crystal; space group; case; functional; result
Ca2Pd3Au; R-3m; -; r2SCAN+rVV10; density of states within about 0.2 eV of the Fermi level 0.405 states/eV per atom
Al₂CoLaLi; P4/mmm; -; HSE06 hybrid DFT; density of states within about 0.2 eV of the Fermi level 0.414 states/eV per atom
Ag3SO4F; P-43m; -3% uniaxial strain along [110], other dimensions held; SevenNet-l3i5 (machine-learned potential); "energy relative to the unstrained cell 2.999 meV/atom; uniaxial stress, positive in tension -2.294 GPa"
Li2PtH6; Fm-3m; +1.2% biaxial strain in the (001) plane; r2SCAN meta-GGA; "lowest optical phonon at the zone centre (negative if imaginary) -73.01 cm⁻¹; mean electronic relative permittivity 3.801; long-wavelength refractive index (mean over directions) 1.950; birefringence (extraordinary less ordinary index) 0.000"